Computed values

WC predicts that TaAlF₆ (space group Fm3̄m, no. 225) has a heat of formation of -2.73 eV/atom.